Simulation summary

| crystal | symmetry | theory | heat of formation [eV/atom] | experimental value |
|---|---|---|---|---|
| LaBiO2IBr | Imm2, #44 | rev-vdW-DF2 | -2.22 | - |
| β-quartz GeO2 | - | revTPSS | -1.59 | GeO2 (phase not stated): formation enthalpy = -538 kJ/mol (298 K) |
| Ca8RhAg2 | C2/m, #12 | DFT-PBEsol | -0.18 | - |
| Ti4CuAg5 | Amm2, #38 | DFT-r2SCAN | 0.08 | - |